Simulation summary

Crystal  Functional  Remark  Δ_rE for separately adsorbed species [eV]
reaction RuCp2* → Ru(cyclo[CCHCHCHCH])(Cp)* + H* on Ru(10-11)  optB88-vdW//rev-vdW-DF2  this method puts whole depositions too far uphill  -2.92